When RhPt3Sb8 (R-3) is calculated with WC, the near-Fermi-level density of states (DOS, window half-width ≈ 0.4 eV) is 0.391 states/eV per atom.
We ran HSE06 hybrid DFT on Mg2Ir3Zn6 (C2/m) and found that its near-Fermi-level density of states (DOS, window half-width ≈ 0.4 eV) is 0.307 states/eV per atom.
We ran HSE06 hybrid DFT on Li_Mg in Ca4MgAu (F-43m) (1 in 4) and found that its near-Fermi-level density of states (DOS, window half-width ≈ 0.4 eV) is 0.710 states/eV per atom.
We ran DFT-LDA on a (1 1 0) slab of Ti2CoGa (P4/mmm) (7.8 Å film) and found that its near-Fermi-level density of states (DOS, window half-width ≈ 0.2 eV) is 1.098 states/eV per atom.